We ran r2SCAN on BaSrSn [Pnma] and found that its square root of the a-axis mean-square displacement of Sn at 298 K is 0.181 Å, its u_rms(Sn) along b at 298 K is 0.135 Å and its rms vibrational amplitude of tin in the c direction at 298 K is 0.129 Å.
We ran r2SCAN on α-Sn2P2O7 [P21/c] (remark: has imaginary modes; without LO-TO splitting) and found that its maximum zone-center phonon frequency (no LO-TO splitting) is 1163 1/cm.
We ran r2SCAN+rVV10 and HSE06 on Au3F8 [P21/c] and found that its static k value is 4.7.
When holes in K2TeS3 [P21/c] is calculated with r2SCAN+SOC (remark: The holes are so heavy that they may hop rather than move in bands, which the calculation assumes), the Seebeck coefficient α for a doping density of 1e+18/cm³ at 600 K is 790 μV/K, the Seebeck coefficient α for a doping density of 1e+19/cm³ at 600 K is 592 μV/K, the Seebeck coefficient α for a doping density of 1e+20/cm³ at 600 K is 393 μV/K and the Seebeck coefficient α for a doping density of 1e+21/cm³ at 600 K is 194 μV/K.